First-principles data

rev-vdW-DF2 predicts that solid-state Mo(C<sub>5</sub>H<sub>5</sub>)(CO)<sub>3</sub>H (crystalline molecular solid, P21/c symmetry, primitive-cell Z = 4) has a density of 1.919 g/cm³, a lattice constant along the unique axis of 7.583 Å and a lowest optical phonon wavenumber at Γ of 17 cm-1. r2SCAN+rVV10 gives polar orthorhombic (Pca21) ZrO2 with Ga on 6.25% of the cation sites and Nb on 6.25% of the cation sites (stress-free, one quasi-random Zr28Ga2Nb2O64 cell) a density of 6.031 g/cm³ and an effective polar phonon frequency of 297 cm-1. r2SCAN+rVV10 gives tetragonal P42/nmc ZrO<sub>2</sub> with Nb substituting 12.5% of the cation sites and N substituting 6.25% of the anion sites (σ = 0, single SQS configuration, Zr<sub>28</sub>Nb<sub>4</sub>O<sub>60</sub>N<sub>4</sub>) a density of 6.081 g/cm³ and an effective polar phonon frequency of 227 cm-1. rev-vdW-DF2 predicts that solid Ga(iPr-guan)3 (molecular crystal, space group P-1, Z = 2 in the primitive cell, hypothetical structure based on the In analogue) has a density of 1.187 g/cm³. r2SCAN+rVV10 gives Ba-doped tetragonal (P42/nmc) HfO<sub>2</sub> with Ba on 3.12% of cation sites and compensating vacancies on 1.56% of O sites (in-plane cell vectors of the polar phase's (001) plane scaled by 0% biaxial strain, own orientation of lowest energy, one special quasi-random Hf<sub>31</sub>BaO<sub>63</sub> cell) (remark: the tetragonal cell is distorted, and is tetragonal only on average) a density of 10.312 g/cm³ and an effective polar phonon frequency of 244 cm-1. GGA-PBEsol predicts that randomly placed Os atoms on Si sites in osmium silicide OsSi [No. 221] (Si-site fraction 12%, overall site fraction 6.1/100) has a density of 15.2 g/cm³ and a volume change from the perfect crystal with as many sites (uncertain by 0.5 points or more) of 2.6 %. r2SCAN+rVV10 predicts that polar orthorhombic (Pca21) HfO2 with Fe on 18.8% of the cation sites and compensating vacancies on 4.69% of the O sites (stress-free, one quasi-random Hf26Fe6O61 cell) has a density of 9.479 g/cm³ and an effective polar phonon frequency of 286 cm-1. r2SCAN+rVV10 gives Cd-substituted wurtzite ZnS (25% cation-site substitution) (σ = 0, single SQS configuration, Zn<sub>36</sub>Cd<sub>12</sub>S<sub>48</sub>) a density of 4.390 g/cm³, an effective polar phonon frequency (perpendicular to c) of 266 cm-1 and an effective polar phonon frequency (along c) of 261 cm-1.